Simulation summary

Crystal, System, Method, Remark, Result
"P-substituted In2O3 (Ia-3, 6.25% of the In sublattice, dopant concentration 1.9×10²¹ cm⁻³)", "periodic neutral impurity centers of point group 2, first coordination shell of 6 O, pristine r2SCAN lattice vectors, non-SOC calculation", TASK on r²SCAN geometries, not checked against measurements; the host is distorted throughout the cell, shift of the conduction band edge on doping (aligned at the host's cores) -0.378 eV; spectral weight kept by the conduction band edge 84 %; share of the conduction band edge on P 1.2 %
"Hg-doped GaN (P63mc, 6.25% of Ga sites substituted, 2.7×10²¹ cm⁻³)", "neutral dopants in a periodic supercell, undoped r2SCAN lattice parameters, without SOC", HSE06 on r²SCAN geometries, not checked against measurements, shift of the conduction band edge on doping (aligned at the host's cores) -0.100 eV; spectral weight kept by the conduction band edge 98 %; share of the conduction band edge on Hg 4.9 %; spin splitting of the conduction band edge (minority minus majority) 0.051 eV
2H-MoS2 (P63/mmc) with Sn on 4.17% of the Mo sites (7.7×10²⁰ cm⁻³), "bulk layered crystal, periodic array of neutral dopants, at the undoped r2SCAN+rVV10 lattice, site symmetry mm2, no spin-orbit coupling", r²SCAN on r²SCAN+rVV10 geometries, "not checked against measurements; another form is close in energy, and other methods may prefer it; its carriers are neither clearly free nor bound", shift of the conduction band edge on doping (aligned at the host's cores) 0.003 eV; spectral weight kept by the conduction band edge 84 %; share of the conduction band edge on Sn 1.3 %; spin splitting of the conduction band edge (minority minus majority) 0.093 eV
diamond (Fd-3m) with Ga on 3.12% of the C sites (5.5×10²¹ cm⁻³), "periodic array of neutral dopants, at the undoped r2SCAN lattice, no spin-orbit coupling", r2SCAN meta-GGA, not checked against measurements; its carriers are neither clearly free nor bound, shift of the conduction band edge on doping (aligned at the host's cores) 0.231 eV; spectral weight kept by the conduction band edge 88 %; share of the conduction band edge on Ga 5.9 %
2H-WSe2 (space group P63/mmc) doped with 2.0×10²¹ cm⁻³ titanium occupying 12.5% of the tungsten sites, "non-SOC calculation, bulk layered phase, ordered array of charge-neutral dopants, undoped lattice constants from r2SCAN+rVV10", LAK on r²SCAN+rVV10 geometries, not checked against measurements; its carriers are neither clearly free nor bound, shift of the conduction band edge on doping (aligned at the host's cores) 0.139 eV; spectral weight kept by the conduction band edge 94 %; share of the conduction band edge on Ti 5.4 %
3C polytype of SiC (F-43m) with cadmium substituting for 6.25% of the silicon at a dopant density of 3.0×10²¹ cm⁻³, "neutral dopants in a periodic supercell, undoped r2SCAN lattice parameters, without SOC", r2SCAN meta-GGA, not checked against measurements; its carriers are neither clearly free nor bound, shift of the conduction band edge on doping (aligned at the host's cores) 0.364 eV; spectral weight kept by the conduction band edge 85 %; share of the conduction band edge on Cd 7.6 %; spin splitting of the conduction band edge (minority minus majority) 0.053 eV
SiGe (space group F-43m) doped with O to 1.5×10²¹ cm⁻³ (6.25% substitution of Ge), "ordered alloy, periodic array of neutral dopants, at the undoped r2SCAN lattice, site symmetry mm2, no spin-orbit coupling", LAK on r²SCAN geometries, not checked against measurements; the host is distorted throughout the cell, shift of the conduction band edge on doping (aligned at the host's cores) -0.064 eV; spectral weight kept by the conduction band edge 81 %; share of the conduction band edge on O 3.3 %